ordered In$_{0.75}$Ga$_{0.25}$Te in P3m1
functional: PBE0@PBE
theoretical smallest direct gap: 1.304 eV

NbWV2O8 in Cmm2
functional: LAK
remark: doubtful: it includes the strain energy of another functional's geometry
energy of formation: -2.63 eV per atom